First-principles data

Task: estimate the HSE06 ΔSCF on r2SCAN+rVV10 geometries result for an O atom (in a molecule with no bond to the surface; bonded to C and Si; accepting an H bond from O) of intact adsorbed SiMe3(OMe) on α-cristobalite SiO$_{2}$(101) surface with 4.9 single silanol groups per nm² (coverage 0.61 per nm²) (remark: its lab check passed, but had no case like this).
Answer: E$_{B}$(O 1s) (adsorbate-free surface E$_{vac}$ = 0, calibrated to one experimental line) 537.99 eV and XPS chemical shift of O 1s from the substrate component 0.04 eV

Q: What does HSE06 ΔSCF on r2SCAN+rVV10 geometries give for a surface O atom (bonded to 3 Al; accepting an H bond from O; 2.9 Å below the adsorbate-free surface's top heavy atom) beside intact adsorbed SiF2 on amorphous Al2O3 with 7.2 OH per nm² (coverage 0.90 per nm²) (remark: its lab check passed, but had no case like this; one small patch, and a learned potential made the glass; the surface is metastable, as it has a lower form; a bond of the surface opens)?
A: The E$_{B}$(O 1s) (adsorbate-free surface E$_{vac}$ = 0, calibrated to one experimental line) is 535.95 eV and the XPS chemical shift of O 1s from the substrate component is -0.04 eV.

Q: What does r2SCAN ΔSCF on r2SCAN+rVV10 geometries give for a surface O atom (bonded to H and 2 Hf; 0.3 Å below the adsorbate-free surface's top heavy atom) beside the adsorbed product of the step O-H* + SiMe3(NMe2) → O-SiMe3* + HNMe2 on hydroxylated monoclinic HfO$_{2}$(-111) surface (2.3 terminal OH/nm², 2.3 bridging OH/nm²) (coverage 0.76 per nm²) (remark: its lab check passed, but had no case like this; the product may have lower forms)?
A: The E$_{B}$(O 1s) (adsorbate-free surface E$_{vac}$ = 0, calibrated to one experimental line) is 536.28 eV, the XPS chemical shift of O 1s from the substrate component is 1.08 eV, the initial-state component of the O 1s binding energy shift with respect to the substrate line is 0.15 eV and the ΔBE_final(O 1s) vs. substrate peak is 0.93 eV.

Task: estimate the PBEsol ΔSCF on r2SCAN+rVV10 geometries result for an O atom (in OS; bonded to S, and to Ru of the surface) of reacted SOCl2 (split into OS (on Ru) and 2 × Cl (on Ru)) on clean Ru(0001) (coverage 0.99 per nm²) (remark: other products may be lower).
Answer: Fermi-referenced O 1s XPS binding energy calibrated to a single measured peak 530.00 eV